Calculated properties

NbW3S8 in P-6m2
functional: GFN1-xTB (tight binding)
lowest optical phonon at the zone centre (negative if imaginary): 13.00 cm⁻¹

YPtGa in P-62m
functional: PET-OMat-S (machine-learned potential)
lowest optical phonon at the zone centre (negative if imaginary): 73.79 cm⁻¹

AuIn₄ in C2/m, #12
functional: PET-OMat-S (machine-learned potential)
lowest optical phonon at the zone centre (negative if imaginary): 28.48 cm⁻¹

HgZnS2 in R3m
functional: PET-OMAD-S (machine-learned potential)
lowest optical phonon at the zone centre (negative if imaginary): 39.56 cm⁻¹

Ga₂Al₃P₄As in R3m, #160
functional: DFT-r2SCAN
lowest optical phonon at the zone centre (negative if imaginary): 59.34 cm⁻¹
mean electronic relative permittivity: 8.349
long-wavelength refractive index (mean over directions): 2.889
birefringence (extraordinary less ordinary index): -0.004

Sc2Ti2O7 in Fd-3m
functional: DFT-PBEsol
lowest optical phonon at the zone centre (negative if imaginary): -123.4 cm⁻¹
mean electronic relative permittivity: 6.625
long-wavelength refractive index (mean over directions): 2.574
birefringence (extraordinary less ordinary index): 0.000

Li2TaSbO6 in R3, at 3 GPa
functional: DFT-PBE
lowest optical phonon at the zone centre (negative if imaginary): 168.7 cm⁻¹
mean electronic relative permittivity: 4.615
long-wavelength refractive index (mean over directions): 2.148
birefringence (extraordinary less ordinary index): 0.054

La₃InN in Pm3̄m, #221, keeping the Lu₃InN lattice
functional: SevenNet-l3i5 (machine-learned potential)
lowest optical phonon at the zone centre (negative if imaginary): -75.83 cm⁻¹

Co₃Ni₂Si₁₀ in Immm, #71
functional: PET-OMat-S (machine-learned potential)
lowest optical phonon at the zone centre (negative if imaginary): 92.33 cm⁻¹

InGaAlSb₃ in Cm, #8
functional: MACE-MPA-0 (machine-learned potential)
lowest optical phonon at the zone centre (negative if imaginary): 39.92 cm⁻¹

FeNi₂ in I4/mmm, #139
functional: EAM (force field)
lowest optical phonon at the zone centre (negative if imaginary): 247.6 cm⁻¹

HfMoC in P31m
functional: PET-MAD-S 1.6 (machine-learned potential)
lowest optical phonon at the zone centre (negative if imaginary): 90.65 cm⁻¹

La2Si2O7 in P21/m, +1.5% biaxial strain in the (001) plane
functional: DFT-r2SCAN
lowest optical phonon at the zone centre (negative if imaginary): 56.45 cm⁻¹
mean electronic relative permittivity: 3.131
long-wavelength refractive index (mean over directions): 1.769
lab value: unstrained La2Si2O7 (phase not stated): refractive index 1.762 (at 589 nm, greatest principal value)

Pb3SnNb2O9 in P4/mmm
functional: MACE-MPA-0 (machine-learned potential)
lowest optical phonon at the zone centre (negative if imaginary): -66.14 cm⁻¹

As₂S₃ (arsenic(III) sulfide) in C2/m, #12, keeping the As₂Se₃ lattice
functional: PET-MAD-S 1.6+D3(BJ) (machine-learned potential)
lowest optical phonon at the zone centre (negative if imaginary): 16.22 cm⁻¹

willemite-II silicon nitride in I4̄3d, #220, uniaxial strain ∥ [111]: +1%
functional: GFN1-xTB (tight binding)
lowest optical phonon at the zone centre (negative if imaginary): 234.5 cm⁻¹